Task: estimate the PBEsol ΔSCF on r2SCAN+rVV10 geometries result for a surface Ni atom (bonded to 4 Si, and to 2 C of the adsorbate; 0.2 Å above the adsorbate-free surface's top heavy atom) beside intact adsorbed aniline on pristine (010) facet of Pnma NiSi (smallest lattice constant b) (coverage 0.89 per nm²) (remark: its lab check passed, but had no case like this; the thin slab distorts; the surface is metastable, as it has a lower form).
Answer: core-level Ni 2p3/2 binding-energy shift (relative to the substrate's own line) -0.54 eV